{"formula": "a Ge dangling bond (backed by two Si and one Ge) with N in place of the Ge near the interface of SiO2 on relaxed Si0.5Ge0.5(001)", "case": "0.5 Å into the Si0.5Ge0.5 from interface 2", "xc": "DFT-r2SCAN", "remark": "one site in one model; one charge is only metastable; the same calculation in HSE06 missed its lab check", "thermodynamic charge transition level ε(-1/-2) referenced to the Si0.5Ge0.5 valence band maximum [eV]": 0.71}